{"compound": "Al3AsSb2", "space_group": "P3m1", "method": "HSE06 hybrid DFT", "computed lowest direct bandgap [eV]": 1.103}